First-principles data

Within r²SCAN+D3(BJ)-ATM, a Sn_La center in Ba2LaTaO6 (space group R-3) (substituted fraction x = 1/4) (remark: doubtful) is found to have a total magnetic moment per cell of 0.408 μ_B and a largest local spin magnetic moment μ_spin of 0.110 μ_B.

A neutral V_Zr center (next to 2 In and 10 Zr) in Zr7In (space group Fm-3m) (32-atom host supercell) was studied in SOGGA11, where its near-Fermi-level density of states (DOS, window half-width ≈ 0.4 eV) equals 1.421 states/eV per atom.

A P_O center in pyrite iridium dioxide (substituted fraction x = 1/16) was studied in DFT (r2SCAN), where its substitution energy equals 1.8 eV.

Within DFT (r2SCAN), a neutral Ge_S center (site 1 of 2) in La4GeAsS2 (space group P2/m) (32-atom host supercell) is found to have an average outward relaxation of the first-neighbor shell around the defect of 0.000 Å and a max. displacement of host atoms of 0.038 Å.

Within PBEsol+SOC, a neutral V_Al center (site 3 of 4) in InGa2Al5N8 (space group Pmm2) (32-atom host supercell) (remark: doubtful) is found to have a total magnetic moment per cell of 0.392 μ_B and a largest local spin magnetic moment μ_spin of 0.044 μ_B.

Sr4Zn3Si (space group Pmm2) was studied in DFT (r2SCAN), where its a equals 4.420 Å, its cell parameter along the b axis equals 4.672 Å and its length of lattice vector c equals 11.86 Å.

YAg6Al4 (space group P-6m2) was studied in AM05, where its near-Fermi-level density of states (DOS, window half-width ≈ 0.4 eV) equals 0.346 states/eV per atom.

Within rev-vdW-DF2, YRh2Zn2 (space group P4/mbm) is found to have a calculated bandgap of 0.0 eV.